| Crystal | Symmetry | Theory | Heat of formation [eV atom⁻¹] |
|---|---|---|---|
| Ag<sub>2</sub>Al<sub>2</sub>STe<sub>3</sub> | C2 | HSE06 | -0.58 |
| Sn4AsIBr4 | Cm | r2SCAN | -0.63 |